Simulation summary

At the r2SCAN+rVV10//rev-vdW-DF2 level, the reaction Ir(EtCp)(CO)2* → Ir(cyclo[C(CHCH3)CHCHCHCH])(CO)2* + H* on Ir(111) precovered with 5.6 CO per nm² (supercell area of 1.61 nm²) (remark: the same calculation in rev-vdW-DF2 missed its lab check on clean surfaces' barriers; it binds differently on the clean surface) shows a transition-state energy relative to that on the clean surface, both referenced to the gas phase of 1.07 eV.
According to HSE06 on r2SCAN geometries, a Zn atom (bonded to 4 O; 3.70 Å from the defect) at an O vacancy holding two H (charge +2; as one H on metal and a hydroxyl; the missing O was bonded to 2 Ga and 1 Zn; nearest metals Ga at 1.5 Å, Zn at 2.4 Å, Ga at 2.5 Å, Zn at 3.1 Å and Zn at 3.3 Å) in amorphous Ga-Zn oxide (Ga:Zn = 1:1) (remark: such values missed their lab check; a learned potential made the glass; the sign means little, as η is near 1) has a ⁶⁷Zn NMR quadrupolar coupling parameter C_Q of 20.0 MHz.
At the r2SCAN with HSE06 band edges level, Li_{Te} in alpha-O2Te (space group No. 92) shows a zero-phonon transition energy for electron capture by the q = -1 defect of 2.44 eV, a reorganization energy for electron capture by the q = -1 defect of 1.60 eV, a mean phonon energy of the q → q − 1 electron-capture transition with q = -1 of 55 meV, a Huang–Rhys factor S (lower bound, electron capture, q = -1) of 29.3, a classical NMP barrier (e⁻ capture, initial charge state -1) of 0.11 eV and an emission bandwidth at 300 K for electron capture by a center of charge -1 of 0.79 eV.
According to LAK on r2SCAN geometries, an O atom (of a hydroxyl; neighbours Zn at 1.99 Å (which has 4 O), In at 2.22 Å (4 O), Zn at 2.42 Å (5 O); H at 0.978 Å; 0.98 Å from the defect) at interstitial H (charge -1; as a hydroxyl; nearest metals Zn at 2.5 Å, In at 2.5 Å, Zn at 2.6 Å, In at 2.7 Å and Zn at 2.7 Å) in amorphous ternary oxide containing indium and zinc in a mole ratio of 1 to 3 (remark: such values missed their lab check; a learned potential made the glass; it may ionize in a larger cell; metals trap two of the electrons, and in HSE06 such forms are almost never as stable as charge +1) has a ¹⁷O NMR quadrupolar coupling parameter C_Q of -5.32 MHz and an asymmetry parameter η of the electric field gradient tensor of 0.61.
At the r2SCAN level, an extra C atom in amorphous Ti42C17N41 (in one cell, at the highest saddle of the easiest endless path, with nearby atoms N 2.03, Ti 2.05, Ti 2.08, Ti 2.10, Ti 2.21, N 2.27, Ti 2.30 Å away) (remark: a learned potential made the glass) shows a q_Bader(C) of -1.25 e, a rough estimate of the partial volume of carbon of 6.3 Å3 and a largest displacement of any host atom (here N) of 0.96 Å.
According to rev-vdW-DF2, BH3 adsorbed on Mo(321) with an B precoverage of 16.2 nm⁻² (supercell area of 1.11 nm²) (remark: the search may have missed a lower arrangement of the layer) has a shortest bond between an B atom of the adsorbate and an B atom of the surface of 1.76 Å, a shortest B–Mo bond length between adsorbate and surface of 2.38 Å, a shortest H–Mo bond length between adsorbate and surface of 1.96 Å and a longest B–H bond in the adsorbed species of 1.28 Å.
At the DD-RSH-CAM level, Bi_{As} in ordered Ga0.875Al0.125As (space group No. 216) (ordered alloy, 16e Wyckoff site, 4-fold Ga coordination, average bond length 2.46 Å) shows a sole stable charge state of 0.00 e.
At the r2SCAN level, a Ga atom (bonded to 4 O at 1.81 to 1.91 Å) in amorphous multicomponent oxide with In, Ga and Zn cations in a mole ratio of 3:2:1 (pristine, quenched model 3) (remark: such values missed their lab check; a learned potential made the glass) shows a gallium-71 quadrupolar coupling C_Q of 21.8 MHz and an asymmetry parameter η of the electric field gradient tensor of 0.10.
At the r2SCAN on r2SCAN+rVV10 geometries level, the reaction Si-O + HBr → Si-Br + H-O of one molecule with one Si-O bond in amorphous MgSiO3 (at one 1.64 Å bond picked for a low transition state, with the attacked Si bonded to 4 O, and the leaving O to 2 Si and 1 Mg at angles of 124° and 130° to the bond) (remark: barely checked against measurements; a learned potential made the glass; other bonds change too; probably about 0.2 eV too low, to judge by coupled cluster on molecules; the search is unsure in glasses with a metal) shows an E_TS (vs. free gas + empty glass) of 2.31 eV.
According to r2SCAN+rVV10, the band of the O-H stretch of hydrogen-bonded OH bonded to Si (the higher in wavenumber of 2 such; one mode per cell) at the reacting site after the step Hf-O-H* + AlMe3 → Hf-O-AlMe2* + CH4 (earlier: HfCl4 binds at O-H and loses Cl as HCl, then H2O replaces the grafted group's Cl with OH, releasing HCl (three times)) on SiO2(101) (α-cristobalite, 4.9 single silanols/nm²) (1.6 nm² surface cell) (remark: such values missed their lab check in r2SCAN+rVV10; the product may have lower forms; rough for a hydrogen-bonded group) has a ν_anh (Morse estimate) of 3304 1/cm.
At the r2SCAN level, an O atom (bonded to 2 In and 1 Zn; 2.80 Å from the defect) at interstitial H (charge -1; as H on metal; nearest metals Zn at 1.6 Å, Zn at 1.7 Å, In at 2.8 Å, Zn at 2.8 Å and Zn at 3.3 Å) in amorphous In-Zn oxide (In:Zn = 1:2) (remark: not checked against measurements; a learned potential made the glass; usually not the lowest form at this charge; without the cell's charged background, about 0.2 eV higher per unit of positive charge; with the core hole its sign may differ) shows an O 1s binding energy shift without final-state effects, relative to the O average in the defect-free film of -0.26 eV and an O 1s BE shift (initial state only, same atom, defective minus pristine) of -0.17 eV.
At the r2SCAN level, an unsupported (100) film with a thickness of 4.88 nm, made of AlPt (space group No. 198) (40 atomic layers, both surfaces Al/Pt-terminated and cut 0.92 Å above the next Al/Pt plane, T = 300 K, transport along the higher-conductivity in-plane <100> direction, projected onto atomic spheres) shows a proportion of the total ballistic conductance G_bal on the Al and Pt atoms of plane 37 from the top of 3.7 %, a proportion of the total ballistic conductance G_bal on the Al and Pt atoms of plane 38 from the top of 3.5 %, a proportion of the total ballistic conductance G_bal on the Al and Pt atoms of plane 39 from the top of 5.7 % and a proportion of the total ballistic conductance G_bal on the Al and Pt atoms of plane 40 from the top of 5.3 %.
According to DD-PBE0, O_i defect in amorphous In-Zn oxide, cation ratio In:Zn = 1:5 (site that relaxes to a peroxide ion in charge state 0, with one O bonded to two In at 2.16 and 2.21 Å and the second O to two Zn at 1.97 and 2.00 Å) (remark: a learned potential made the glass; not checked against measurements, and a related check on crystals missed; one site in one model; includes a lasting rearrangement of the glass) has a charge-state transition level (0/-2) under the CBM of 1.22 eV.
At the r2SCAN level, P_{Si}–Si_{Hf} in HfO4Si (space group No. 141) (most favourable atomic arrangement for each defect charge) (remark: its two charges lie on unlike sites or axes; not checked against measurements) shows a charge-state transition level (0/-1) referenced to the VBM of 4.48 eV, a pressure coefficient of the energy separation from the VBM up to the (0/-1) level of 55 meV/GPa and a pressure coefficient of E_C − ε(0/-1) of -30 meV/GPa.
According to r2SCAN, a Si vacancy with added 2 H near the interface of pseudomorphic Si0.75Ge0.25 on Si(001) (at a depth of 3.4 Å in the Si0.75Ge0.25 from interface 1) (remark: one site in one model; shallow levels aren't counted) has a stable defect charge at E_F − E_V = 0, with E_V that of Si0.75Ge0.25 of 0.00 e and a thermodynamically stable charge state at E_F = E_CBM in Si0.75Ge0.25 of -1 e.
At the r2SCAN on HSE06 geometries level, P_{Si}–P_{Si} in zircon (O4SiZr) (charge +1, spin 1/2, about Cs symmetry, nucleus: O with 1 P at 1.55 Å and 2 Zr at 2.24 to 2.33 Å, 4.37 Å from the atom with the most spin, mean of 2 alike) (remark: this charge is never the stable one; in a test radical the isotropic part was over 25% off the all-electron value) shows an isotropic ¹⁷O HFCC of -5.79 MHz and an electron–nuclear dipolar coupling constant T for ¹⁷O (A∥ = A_iso + 2T) of -0.18 MHz.
At the harmonic transition-state theory on r2SCAN+rVV10//rev-vdW-DF2 level, SiH3N(CH3)2* → SiH2N(CH3)2* + H* on the Si-terminated tetragonal MoSi2(112) surface with 2.4 (CH3)3CN/nm² preadsorbed (supercell area of 1.65 nm²) (remark: the same calculation in rev-vdW-DF2 missed its lab check on clean surfaces' barriers; may be too fast, as any rise to the separated fragments isn't counted) shows a base-10 logarithm of the forward reaction rate constant in s⁻¹ at 200 °C of -2.0, a base-10 logarithm of the forward reaction rate constant in s⁻¹ at 300 °C of 0.2, a base-10 logarithm of the forward reaction rate constant in s⁻¹ at 400 °C of 1.8 and a log10 of the reactive sticking coefficient at 300 °C, neglecting site blocking by the layer of -12.8.
According to transition-state theory on RPBE//r2SCAN+rVV10, the reaction H* + H* → H2(g) (recombinative desorption) at two top atoms that face each other across a trough (Ge-H and Ge-H) on H-covered Ge(110) (1.36 nm² supercell) (remark: r2SCAN+rVV10 missed its lab check on barriers) has a log₁₀ of the first-order rate constant for barrier crossing at 300 °C, in s⁻¹ of 1.5, a log₁₀ of the first-order rate constant for barrier crossing at 400 °C, in s⁻¹ of 3.5 and a log₁₀ of the first-order rate constant for barrier crossing at 500 °C, in s⁻¹ of 5.0.
According to rev-vdW-DF2, SiF4 on F-precovered (12.3 F/nm²) Ru/Si-terminated CsCl-type RuSi(110) (supercell area of 0.97 nm²) (remark: the surface itself rearranges; the layer rearranges into a lower form than its reference; an adsorbed state may be short-lived; the layer has a lower arrangement that the search missed; may include a further rebuilding of the surface) has a longest F–Si bond in the adsorbed species of 1.60 Å.
According to r2SCAN+rVV10, the band of the Si-O stretch of OH bonded to Hf and Si (2 modes per cell) at the reacting site after the step O-H* + HfCl4 → O-HfCl3* + HCl on Si(111), with one OH on each top Si atom (1.2 nm² cell) (remark: an idealized termination; the product may have lower forms) has an intensity-weighted band center in the harmonic approximation of 716 1/cm and a harmonic freq. (deuterated, H → D) of 696 1/cm.
At the rev-vdW-DF2 level, a single Ir-for-Ta substitution 1.3 Å under the terminating Al plane of Al3Ta(110) (remark: this method missed its lab check on pure metals) shows a substitutional energy of Ir at the Ta site (μ_Ir and μ_Ta from the pure solids) of -0.06 eV and a segregation energy ΔE_seg referenced to a like site 4.0 Å beneath the surface (negative values favour this site) of 0.09 eV.
According to RPBE on rescaled r2SCAN geometries, a free-standing 0.44 nm thick (110) film of Ru2Al3 (space group I4/mmm) (2 atomic layers, 300 K, current along [1-10]) (remark: not checked against measurements; functionals differ widely on its moments) has a conductance per unit width in the ballistic limit of 4.99 G₀/nm, a ballistic conductance normalised to cross-sectional area of 0.878 ×10¹⁵ S/m², a ballistic conductance per unit area normalised by its bulk value of 1.75 and a conductivity relative to bulk at the same constant relaxation time of 1.17.
At the r2SCAN level, Mg_{Ga}–V_{Ga} in α-GaN (total magnetic moment 0 μB for q = 0 and 1 μB for q = -1, metastable configuration at q = -1) (remark: the spin is unsure; a lower electronic state was found; such values missed their lab check) shows a structural relaxation energy of the q = 0 state from the atomic positions of the q = -1 state of 0.80 eV, a Huang–Rhys factor in charge state 0, starting from the geometry of charge state -1 of 18, an effective phonon frequency ħΩ for charge state 0 in the 0/-1 configuration coordinate diagram of 39 meV, a structural relaxation energy of the q = -1 state from the atomic positions of the q = 0 state of 0.92 eV, a Huang–Rhys factor in charge state -1, starting from the geometry of charge state 0 of 24 and an effective phonon frequency ħΩ for charge state -1 in the 0/-1 configuration coordinate diagram of 35 meV.
According to r2SCAN (VASP), In substituting for Au at the (111) coherent twin boundary in Au (space group No. 225) (referenced to the corresponding site in the bulk crystal) (remark: not checked against measurements) has a site energy at 0.0 Å from the fault center (hexagonal stacking) of -0.038 eV, a segregation energy in a cubic-stacked layer 2.4 Å from the fault centre of -0.025 eV and a segregation energy in a cubic-stacked layer 4.8 Å from the fault centre of -0.006 eV.
According to rev-vdW-DF2, the reaction SiH2I2* → SiH2I* + I* on Si-terminated MnP-type RhSi(011) (axes b < a < c) precovered with 10.1 F per nm² (1.58 nm² cell) (remark: this method missed its lab check on clean surfaces' barriers; the layer has a lower arrangement that the search missed; the barrier may be too high, as the path starts above the reactants' lowest state; the surface itself rearranges; counts from the reactant's rearranged layer; the top may be too high, as its layer is in a higher form than the reactant's; may include a further rebuilding of the surface) has an E_TS − E(gas-phase reactant) of 1.77 eV.
According to r2SCAN, a Ga atom (neighbours O at 1.80, 1.81 and 1.93 Å; H at 1.65 Å; nearest metal Ga at 3.01 Å; 1.65 Å from the defect) at an O vacancy holding one H (charge +1; as H on metal; the missing O was bonded to 1 In, 2 Ga and 1 Zn; nearest metals Ga at 1.8 Å, Zn at 2.2 Å, In at 2.4 Å, Ga at 3.1 Å and Zn at 3.5 Å) in amorphous In-Ga-Zn oxide (In:Ga:Zn = 2:3:1) (remark: such values missed their lab check; a learned potential made the glass; includes a lasting rearrangement of the glass) has a gallium-71 quadrupolar coupling C_Q of -29.7 MHz and an asymmetry parameter η of the electric field gradient tensor of 0.38.
At the LDA on r2SCAN+rVV10 geometries level, a shorted capacitor of tetragonal (P4mm) BaTiO3 (001) between Pt(001) electrodes (17 cation planes thick, ending in BaO, fcc Pt strained to fit the film, abrupt single-domain model, with Pb in place of all the outermost cations at its top interface, at the bottom electrode) (remark: the same calculation in r2SCAN+rVV10 missed its lab check; includes any change in the interface's bonding) shows a change in the interfacial barrier E_C − E_F on ferroelectric switching (P away from minus toward the electrode) of -0.38 eV.
According to r2SCAN-D4//rev-vdW-DF2, solid La(thd)3(bipy) (molecular crystal, space group P-1, 2 formula units per primitive cell, hypothetical packing copied from the Dy analogue) (remark: the same calculation in rev-vdW-DF2 missed its lab check on differences between like compounds) has a static sublimation energy without vibrational contributions of 192.0 kJ/mol, a sublimation enthalpy ΔH_sub at 298 K of 187.6 kJ/mol and a ΔE_disp (D4 part of the static sublimation energy) of 140.8 kJ/mol.
According to r2SCAN, an O atom (bonded to 2 In and 2 Ga at 1.90 to 2.22 Å) in amorphous In-Ga oxide (In:Ga = 2:1) (defect-free, quenched sample 4) (remark: such values missed their lab check; a learned potential made the glass) has a ¹⁷O NMR quadrupolar coupling parameter C_Q of 1.46 MHz and an asymmetry parameter η of the electric field gradient tensor of 0.48.
According to r2SCAN+rVV10, the added Y atom (originally bonded to 6 F) carrying 3 Cl (the surface has 3 F fewer) on YF3(010) + 1 YF3 unit (1.66 nm² supercell) (remark: a state may be metastable) has a q_Bader(Y) of 2.27 e, a net Bader charge of all ligands of -2.22 e, a displacement of the Y atom away from the surface of 0.16 Å, a length of the shortest bond between Y and a surface atom of 2.10 Å and a number of bonds anchoring the yttrium atom to the surface that remain of 3.
According to r2SCAN+rVV10, a short-circuited Au(001)/KNbO3(001)/Au(001) capacitor with a tetragonal P4mm film (ferroelectric thickness 16 cation layers, lower face NbO2, upper face KO, fcc gold contacts strained to match it, ideally abrupt interfaces, one domain, P toward the top contact after switching on its own from the opposite direction) (remark: not checked against measurements; a band edge is near the Fermi level in r2SCAN+rVV10, so carriers may spill into the film) has a normal component of the zero-field polarisation for the structure at the film's mid-thickness of 45.4 μC cm⁻².
According to LAK on r2SCAN geometries, an O atom (bonded to 2 In and 1 Ga; 3.79 Å from the defect) at an O vacancy with one H 2.1 Å away (charge -1; as H on metal; the missing O was bonded to 1 In and 2 Ga; the metals nearest to the vacant site are Ga at 1.4 Å, In at 1.7 Å, Ga at 2.5 Å, Ga at 3.4 Å and Ga at 3.4 Å) in amorphous ternary oxide containing indium and gallium in a mole ratio of 1 to 1 (remark: such values missed their lab check; a learned potential made the glass; the structure isn't a minimum in HSE06; metals trap two of the electrons, and in HSE06 such forms are almost never as stable as charge +1) has a ¹⁷O NMR quadrupolar coupling parameter C_Q of 4.51 MHz.